Simulation summary

Within r2SCAN, ScNi5Si2 in Immm, No. 71 is found to have an absorption of a small sphere in water (400 to 700 nm) of 19 μm²/μm³ and an absorption of a small sphere in water (700 to 1350 nm) of 4.2 μm²/μm³.